Q: What does rev-vdW-DF2 give for Al/Ni-terminated NiAl(110) with adsorbed CH2CHCH2?
A: The shortest C–Ni bond length between adsorbate and surface is 2.12 angstrom, the shortest C–Al bond length between adsorbate and surface is 2.08 angstrom, the max. C-H bond length (adsorbate) is 1.10 angstrom and the longest C-C bond length in the adsorbate is 1.46 angstrom.

Task: estimate the r²SCAN-D4//ωB97X-D3(BJ) result for gaseous [AlI3]2 (name: aluminium triiodide dimer) (remark: not checked against measurements).
Answer: IE_ad (rearranged cation structure) 8.35 eV, vertical electron affinity (VEA) 0.91 eV, adiabatic EA with rearrangement of the anion 2.45 eV and anion vertical detachment energy (after anion rearrangement) 4.16 eV